Crystal; Space group; Theory; Remark; ΔE_mix vs. C2/m ZrTi4Mn and C2/m HfTi4Mn [meV atom⁻¹]
HfZrTi8Mn2; P-1; AM05; doubtful: it includes the strain energy of another functional's geometry; -0.004